Relaxed structures from a DFT study of CH2 adsorbed on Si-terminated CoSi2(111) precovered with 2.7 Co per nm²

They can include metastable forms and reference structures, such as a clean host or a free molecule. Learned potentials proposed many of the starting structures, and made any amorphous part.

A slab (CCo39H2Si72, net moment 1.5 μB), relaxed in rev-vdW-DF2 with the first 54 atoms held:
114
Lattice="11.3475 0 0 -5.6737 9.8272 0 0 0 27.5" pbc="T T F"
Si 0 2.184 6
Si 3.783 2.184 6
Si 7.565 2.184 6
Si -1.891 5.46 6
Si 1.891 5.46 6
Si 5.674 5.46 6
Si -3.782 8.735 6
Si 0 8.735 6
Si 3.783 8.735 6
Co 1.891 1.092 6.772
Co 5.674 1.092 6.772
Co 9.456 1.092 6.772
Co 0 4.368 6.772
Co 3.783 4.368 6.772
Co 7.565 4.368 6.772
Co -1.891 7.643 6.772
Co 1.891 7.643 6.772
Co 5.674 7.643 6.772
Si 0 0 7.544
Si 3.783 0 7.544
Si 7.565 0 7.544
Si -1.891 3.276 7.544
Si 1.891 3.276 7.544
Si 5.674 3.276 7.544
Si -3.783 6.552 7.544
Si 0 6.552 7.544
Si 3.783 6.552 7.544
Si 1.891 1.092 9.088
Si 5.674 1.092 9.088
Si 9.456 1.092 9.088
Si 0 4.368 9.088
Si 3.783 4.368 9.088
Si 7.565 4.368 9.088
Si -1.891 7.643 9.088
Si 1.891 7.643 9.088
Si 5.674 7.643 9.088
Co 0 0 9.861
Co 3.783 0 9.861
Co 7.565 0 9.861
Co -1.891 3.276 9.861
Co 1.891 3.276 9.861
Co 5.674 3.276 9.861
Co -3.783 6.552 9.861
Co 0 6.552 9.861
Co 3.783 6.552 9.861
Si 0 2.184 10.633
Si 3.783 2.184 10.633
Si 7.565 2.184 10.633
Si -1.891 5.46 10.633
Si 1.891 5.46 10.633
Si 5.674 5.46 10.633
Si -3.782 8.735 10.633
Si 0 8.735 10.633
Si 3.783 8.735 10.633
Si -1.863 3.266 12.193
Si 1.911 3.263 12.186
Si 5.702 3.261 12.182
Si -3.745 6.536 12.188
Si 0.021 6.533 12.188
Si 3.805 6.535 12.19
Si -5.642 9.825 12.187
Si -1.864 9.814 12.171
Si 1.917 9.816 12.183
Co 3.803 2.163 12.934
Co 1.9 5.441 12.934
Co 5.704 5.445 12.929
Co -3.746 8.731 12.941
Co 0.014 8.725 12.936
Co 3.808 8.731 12.927
Co 0.028 2.178 12.975
Co 7.584 2.169 12.957
Co -1.862 5.45 12.978
Si 5.702 1.087 13.734
Si 9.476 1.088 13.717
Si 3.798 4.371 13.713
Si 7.589 4.353 13.717
Si 1.923 7.624 13.713
Si 5.685 7.63 13.708
Si 1.895 1.094 13.756
Si 0.018 4.355 13.789
Si -1.869 7.612 13.756
Si 3.814 2.163 15.153
Si 1.915 5.447 15.245
Si 5.71 5.45 15.24
Si -3.73 8.74 15.158
Si 0.02 8.733 15.155
Si 3.818 8.729 15.236
Si 7.536 2.138 15.272
Si 0.044 2.179 15.301
Si -1.85 5.458 15.305
Co 9.478 1.095 16.017
Co 7.604 4.339 16.017
Co 3.82 4.375 16.018
Co 1.944 7.632 16.017
Co 5.699 7.63 16.013
Co 1.941 1.074 16.096
Co 5.668 1.063 16.073
Co -1.861 7.651 16.096
Co 0.071 4.38 16.165
Si 3.822 6.548 16.625
Si 7.655 0.001 16.785
Si 11.307 0 16.782
Si 9.412 3.221 16.824
Si 1.935 3.302 16.774
Si 5.739 3.32 16.787
Si 0.067 6.538 16.775
Si 7.564 6.477 16.786
Si -1.872 9.809 17.204
Co 3.827 2.239 17.363
Co -3.831 8.682 17.36
Co 0.093 8.709 17.36
C -0.739 3.915 18.033
H -0.173 3.199 18.643
H -1.079 4.767 18.637

A slab (CCo39H2Si72, net moment 0.9 μB), relaxed in rev-vdW-DF2 with the first 54 atoms held:
114
Lattice="11.3475 0 0 -5.6737 9.8272 0 0 0 27.5" pbc="T T F"
Si 0 2.184 6
Si 3.783 2.184 6
Si 7.565 2.184 6
Si -1.891 5.46 6
Si 1.891 5.46 6
Si 5.674 5.46 6
Si -3.782 8.735 6
Si 0 8.735 6
Si 3.783 8.735 6
Co 1.891 1.092 6.772
Co 5.674 1.092 6.772
Co 9.456 1.092 6.772
Co 0 4.368 6.772
Co 3.783 4.368 6.772
Co 7.565 4.368 6.772
Co -1.891 7.643 6.772
Co 1.891 7.643 6.772
Co 5.674 7.643 6.772
Si 0 0 7.544
Si 3.783 0 7.544
Si 7.565 0 7.544
Si -1.891 3.276 7.544
Si 1.891 3.276 7.544
Si 5.674 3.276 7.544
Si -3.783 6.552 7.544
Si 0 6.552 7.544
Si 3.783 6.552 7.544
Si 1.891 1.092 9.088
Si 5.674 1.092 9.088
Si 9.456 1.092 9.088
Si 0 4.368 9.088
Si 3.783 4.368 9.088
Si 7.565 4.368 9.088
Si -1.891 7.643 9.088
Si 1.891 7.643 9.088
Si 5.674 7.643 9.088
Co 0 0 9.861
Co 3.783 0 9.861
Co 7.565 0 9.861
Co -1.891 3.276 9.861
Co 1.891 3.276 9.861
Co 5.674 3.276 9.861
Co -3.783 6.552 9.861
Co 0 6.552 9.861
Co 3.783 6.552 9.861
Si 0 2.184 10.633
Si 3.783 2.184 10.633
Si 7.565 2.184 10.633
Si -1.891 5.46 10.633
Si 1.891 5.46 10.633
Si 5.674 5.46 10.633
Si -3.782 8.735 10.633
Si 0 8.735 10.633
Si 3.783 8.735 10.633
Si -1.869 3.264 12.201
Si 1.918 3.252 12.187
Si 5.692 3.253 12.188
Si -3.76 6.54 12.183
Si 0.024 6.54 12.182
Si 3.806 6.533 12.189
Si -5.65 9.822 12.179
Si -1.868 9.812 12.169
Si 1.915 9.821 12.181
Co 1.903 5.436 12.934
Co 5.701 5.437 12.937
Co -3.761 8.735 12.944
Co 0.02 8.734 12.944
Co 3.804 8.731 12.926
Co 3.801 2.147 12.96
Co 0.026 2.172 12.959
Co 7.577 2.171 12.956
Co -1.871 5.458 12.956
Si 9.473 1.092 13.733
Si 0.011 4.351 13.738
Si 3.797 4.359 13.723
Si 7.588 4.351 13.734
Si -1.873 7.622 13.738
Si 1.922 7.622 13.71
Si 5.677 7.623 13.711
Si 1.883 1.089 13.768
Si 5.714 1.089 13.767
Si 3.801 2.109 15.182
Si 1.916 5.451 15.243
Si 5.692 5.454 15.248
Si -3.727 8.725 15.155
Si -0.014 8.723 15.156
Si 3.805 8.718 15.214
Si 0.042 2.143 15.282
Si 7.565 2.146 15.28
Si -1.868 5.496 15.269
Co 9.476 1.098 16.048
Co 3.804 4.359 16.027
Co 7.581 4.356 16.047
Co 1.931 7.634 16.017
Co 5.679 7.637 16.019
Co 1.876 1.06 16.129
Co 5.731 1.066 16.126
Co 0.03 4.354 16.051
Co -1.871 7.651 16.095
Si -1.872 3.323 16.633
Si 3.802 6.534 16.608
Si 1.874 3.307 16.82
Si 5.73 3.31 16.821
Si 0.043 6.49 16.794
Si 7.557 6.486 16.8
Si 2.049 9.784 16.96
Si 5.553 9.783 16.967
Si -1.871 9.81 17.153
Co -3.853 8.695 17.336
Co 0.108 8.698 17.336
Co 3.801 2.248 17.361
C 9.48 0.287 17.958
H 3.797 9.067 18.32
H 9.48 0.98 18.807

A slab (CCo39H2Si72, net moment 1.6 μB), relaxed in rev-vdW-DF2 with the first 54 atoms held:
114
Lattice="11.3475 0 0 -5.6737 9.8272 0 0 0 27.5" pbc="T T F"
Si 0 2.184 6
Si 3.783 2.184 6
Si 7.565 2.184 6
Si -1.891 5.46 6
Si 1.891 5.46 6
Si 5.674 5.46 6
Si -3.782 8.735 6
Si 0 8.735 6
Si 3.783 8.735 6
Co 1.891 1.092 6.772
Co 5.674 1.092 6.772
Co 9.456 1.092 6.772
Co 0 4.368 6.772
Co 3.783 4.368 6.772
Co 7.565 4.368 6.772
Co -1.891 7.643 6.772
Co 1.891 7.643 6.772
Co 5.674 7.643 6.772
Si 0 0 7.544
Si 3.783 0 7.544
Si 7.565 0 7.544
Si -1.891 3.276 7.544
Si 1.891 3.276 7.544
Si 5.674 3.276 7.544
Si -3.783 6.552 7.544
Si 0 6.552 7.544
Si 3.783 6.552 7.544
Si 1.891 1.092 9.088
Si 5.674 1.092 9.088
Si 9.456 1.092 9.088
Si 0 4.368 9.088
Si 3.783 4.368 9.088
Si 7.565 4.368 9.088
Si -1.891 7.643 9.088
Si 1.891 7.643 9.088
Si 5.674 7.643 9.088
Co 0 0 9.861
Co 3.783 0 9.861
Co 7.565 0 9.861
Co -1.891 3.276 9.861
Co 1.891 3.276 9.861
Co 5.674 3.276 9.861
Co -3.783 6.552 9.861
Co 0 6.552 9.861
Co 3.783 6.552 9.861
Si 0 2.184 10.633
Si 3.783 2.184 10.633
Si 7.565 2.184 10.633
Si -1.891 5.46 10.633
Si 1.891 5.46 10.633
Si 5.674 5.46 10.633
Si -3.782 8.735 10.633
Si 0 8.735 10.633
Si 3.783 8.735 10.633
Si -1.866 3.253 12.203
Si 1.905 3.254 12.188
Si 5.699 3.259 12.184
Si -3.756 6.538 12.182
Si 0.024 6.538 12.184
Si 3.806 6.544 12.194
Si -5.649 9.817 12.179
Si -1.867 9.815 12.168
Si 1.919 9.817 12.187
Co 3.801 2.163 12.938
Co -1.867 5.448 12.945
Co 1.9 5.441 12.936
Co 5.703 5.442 12.936
Co -3.753 8.731 12.939
Co 0.018 8.729 12.936
Co 3.807 8.742 12.946
Co 0.02 2.162 12.978
Co 7.579 2.167 12.951
Si 5.702 1.089 13.742
Si 0.013 4.346 13.741
Si 3.797 4.37 13.716
Si 7.591 4.352 13.724
Si -1.868 7.612 13.729
Si 1.928 7.628 13.723
Si 5.683 7.631 13.713
Si 1.892 1.086 13.755
Si 9.467 1.093 13.776
Si -3.714 8.718 15.15
Si 3.784 2.149 15.156
Si 1.913 5.449 15.249
Si 5.693 5.461 15.247
Si 0.003 8.727 15.153
Si 0.037 2.115 15.308
Si 7.548 2.153 15.267
Si -1.862 5.479 15.258
Si 3.82 8.741 15.259
Co 7.583 4.348 16.035
Co 3.803 4.368 16.022
Co 1.934 7.626 16.028
Co 5.697 7.649 16.021
Co 1.917 1.049 16.106
Co 5.668 1.077 16.083
Co 9.408 1.106 16.142
Co 0.024 4.34 16.052
Co -1.852 7.625 16.071
Si 3.815 6.543 16.622
Si -1.882 3.317 16.657
Si 1.871 3.299 16.809
Si 5.729 3.326 16.811
Si 0.054 6.47 16.808
Si 7.563 6.461 16.79
Si 1.913 9.815 16.781
Si 5.673 9.792 16.943
Si -1.857 9.824 17.158
Co -3.767 8.645 17.34
Co 3.808 2.26 17.355
Co 0.07 8.669 17.353
C 10.014 0.581 18.061
H 3.806 9.609 18.598
H 10.228 1.424 18.729

A slab (CCo39H2Si72, net moment 0.7 μB), relaxed in rev-vdW-DF2 with the first 54 atoms held:
114
Lattice="11.3475 0 0 -5.6737 9.8272 0 0 0 27.5" pbc="T T F"
Si 0 2.184 6
Si 3.783 2.184 6
Si 7.565 2.184 6
Si -1.891 5.46 6
Si 1.891 5.46 6
Si 5.674 5.46 6
Si -3.782 8.735 6
Si 0 8.735 6
Si 3.783 8.735 6
Co 1.891 1.092 6.772
Co 5.674 1.092 6.772
Co 9.456 1.092 6.772
Co 0 4.368 6.772
Co 3.783 4.368 6.772
Co 7.565 4.368 6.772
Co -1.891 7.643 6.772
Co 1.891 7.643 6.772
Co 5.674 7.643 6.772
Si 0 0 7.544
Si 3.783 0 7.544
Si 7.565 0 7.544
Si -1.891 3.276 7.544
Si 1.891 3.276 7.544
Si 5.674 3.276 7.544
Si -3.783 6.552 7.544
Si 0 6.552 7.544
Si 3.783 6.552 7.544
Si 1.891 1.092 9.088
Si 5.674 1.092 9.088
Si 9.456 1.092 9.088
Si 0 4.368 9.088
Si 3.783 4.368 9.088
Si 7.565 4.368 9.088
Si -1.891 7.643 9.088
Si 1.891 7.643 9.088
Si 5.674 7.643 9.088
Co 0 0 9.861
Co 3.783 0 9.861
Co 7.565 0 9.861
Co -1.891 3.276 9.861
Co 1.891 3.276 9.861
Co 5.674 3.276 9.861
Co -3.783 6.552 9.861
Co 0 6.552 9.861
Co 3.783 6.552 9.861
Si 0 2.184 10.633
Si 3.783 2.184 10.633
Si 7.565 2.184 10.633
Si -1.891 5.46 10.633
Si 1.891 5.46 10.633
Si 5.674 5.46 10.633
Si -3.782 8.735 10.633
Si 0 8.735 10.633
Si 3.783 8.735 10.633
Si -1.873 3.261 12.199
Si 1.911 3.256 12.183
Si 5.7 3.273 12.186
Si -3.755 6.546 12.18
Si 0.023 6.539 12.179
Si 3.81 6.539 12.19
Si -5.647 9.812 12.185
Si -1.876 9.809 12.17
Si 1.918 9.804 12.185
Co 3.804 2.167 12.932
Co 1.903 5.439 12.93
Co 0.009 8.724 12.938
Co 3.813 8.729 12.949
Co 0.022 2.168 12.953
Co 7.574 2.156 12.951
Co -1.864 5.459 12.955
Co 5.708 5.46 12.955
Co -3.761 8.729 12.959
Si 1.896 1.084 13.74
Si 5.693 1.086 13.739
Si 9.473 1.086 13.732
Si 0.017 4.351 13.725
Si 3.803 4.375 13.715
Si 7.593 4.351 13.706
Si 1.92 7.624 13.71
Si -1.887 7.618 13.751
Si 5.682 7.634 13.772
Si -0.005 8.731 15.148
Si 3.794 2.169 15.152
Si 1.913 5.442 15.235
Si -3.764 8.686 15.189
Si 7.538 2.122 15.264
Si 0.055 2.157 15.262
Si -1.845 5.458 15.267
Si 5.711 5.466 15.272
Si 3.82 8.714 15.264
Co 9.456 1.085 16.044
Co 0.034 4.347 16.044
Co 7.597 4.305 15.996
Co 3.813 4.37 16.019
Co 1.917 7.622 16.011
Co 1.939 1.057 16.072
Co 5.652 1.062 16.085
Co -1.917 7.63 16.103
Co 5.682 7.631 16.167
Si 3.759 6.524 16.63
Si -1.863 3.26 16.664
Si 11.283 0.088 16.795
Si 1.887 3.308 16.785
Si 5.727 3.306 16.78
Si 7.645 6.379 16.822
Si 0.022 6.471 16.816
Si 1.95 9.821 16.802
Si -1.875 9.804 17.247
Co 0.063 8.67 17.329
Co 3.806 2.238 17.358
Co -3.9 8.839 17.424
C 6.564 7.148 18.085
H 5.85 6.596 18.705
H -4.34 7.916 18.84

A slab (CCo39H2Si72), relaxed in rev-vdW-DF2 with the first 54 atoms held:
114
Lattice="11.3475 0 0 -5.6737 9.8272 0 0 0 27.5" pbc="T T F"
Si 0 2.184 6
Si 3.783 2.184 6
Si 7.565 2.184 6
Si -1.891 5.46 6
Si 1.891 5.46 6
Si 5.674 5.46 6
Si -3.782 8.735 6
Si 0 8.735 6
Si 3.783 8.735 6
Co 1.891 1.092 6.772
Co 5.674 1.092 6.772
Co 9.456 1.092 6.772
Co 0 4.368 6.772
Co 3.783 4.368 6.772
Co 7.565 4.368 6.772
Co -1.891 7.643 6.772
Co 1.891 7.643 6.772
Co 5.674 7.643 6.772
Si 0 0 7.544
Si 3.783 0 7.544
Si 7.565 0 7.544
Si -1.891 3.276 7.544
Si 1.891 3.276 7.544
Si 5.674 3.276 7.544
Si -3.783 6.552 7.544
Si 0 6.552 7.544
Si 3.783 6.552 7.544
Si 1.891 1.092 9.088
Si 5.674 1.092 9.088
Si 9.456 1.092 9.088
Si 0 4.368 9.088
Si 3.783 4.368 9.088
Si 7.565 4.368 9.088
Si -1.891 7.643 9.088
Si 1.891 7.643 9.088
Si 5.674 7.643 9.088
Co 0 0 9.861
Co 3.783 0 9.861
Co 7.565 0 9.861
Co -1.891 3.276 9.861
Co 1.891 3.276 9.861
Co 5.674 3.276 9.861
Co -3.783 6.552 9.861
Co 0 6.552 9.861
Co 3.783 6.552 9.861
Si 0 2.184 10.633
Si 3.783 2.184 10.633
Si 7.565 2.184 10.633
Si -1.891 5.46 10.633
Si 1.891 5.46 10.633
Si 5.674 5.46 10.633
Si -3.782 8.735 10.633
Si 0 8.735 10.633
Si 3.783 8.735 10.633
Si -1.877 3.267 12.202
Si 1.917 3.254 12.184
Si 5.703 3.268 12.188
Si -3.761 6.53 12.188
Si 0.017 6.531 12.185
Si 3.807 6.537 12.191
Si -5.642 9.815 12.184
Si -1.863 9.811 12.171
Si 1.917 9.822 12.185
Co 3.813 2.161 12.934
Co 1.902 5.434 12.934
Co 5.699 5.445 12.944
Co -3.748 8.72 12.934
Co 0.021 8.723 12.935
Co 3.81 8.739 12.934
Co 0.019 2.173 12.952
Co 7.575 2.172 12.966
Co -1.876 5.456 12.966
Si 1.899 1.087 13.704
Si 9.471 1.091 13.732
Si 0.009 4.355 13.732
Si 3.799 4.362 13.72
Si 1.931 7.62 13.706
Si 5.686 7.632 13.72
Si 5.697 1.088 13.752
Si 7.582 4.358 13.758
Si -1.876 7.625 13.752
Si 0.023 8.722 15.14
Si 3.805 2.168 15.174
Si 1.921 5.447 15.244
Si -3.758 8.723 15.174
Si 3.808 8.715 15.244
Si 0.038 2.162 15.268
Si 7.541 2.169 15.288
Si 5.691 5.45 15.267
Si -1.89 5.487 15.288
Co 1.934 1.067 15.987
Co 9.462 1.094 16.044
Co 3.8 4.337 16.035
Co 0.001 4.361 16.044
Co 1.944 7.613 16.011
Co 5.709 7.644 16.035
Co 5.666 1.071 16.097
Co 7.573 4.363 16.08
Co -1.877 7.66 16.097
Si 3.821 6.529 16.641
Si -1.882 3.271 16.688
Si 7.654 0.005 16.813
Si 1.866 3.34 16.76
Si 5.686 3.289 16.809
Si 0.041 6.472 16.813
Si 7.559 6.534 16.809
Si 5.606 9.817 16.76
Si -1.806 9.778 17.116
Co 0.126 8.662 17.315
Co 3.691 2.171 17.44
Co -3.817 8.821 17.44
C 2.753 0.594 18.546
H 1.836 1.124 18.808
H 3.292 0.282 19.458
